[DFT (r2SCAN)] Sc2O2Se (P63/mmc), at 300 K: 100 × F_cubic/F_harmonic at classical thermal displacements = 14, 100 × τ_4ph⁻¹/τ_total⁻¹ for heat-carrying modes = 4, percentage contribution of tunneling to thermal conductivity = 2